spinel trihafnium tetranitride, temperature: 300, bands: hse06, carriers: electrons, doping: 19 / AMSET (r²SCAN's bands fitted to HSE06's, with spin-orbit coupling) / share of polar phonons in the pure crystal's scattering of electrons at 300 K: 98 % / rate at which polar phonons scatter electrons in the pure crystal at 300 K: 20.4 per ps / conductivity with 10¹⁹ electrons per cm³ at 300 K by AMSET: 489 S/cm / Seebeck coefficient with 10¹⁹ electrons per cm³ at 300 K by AMSET: -171 μV/K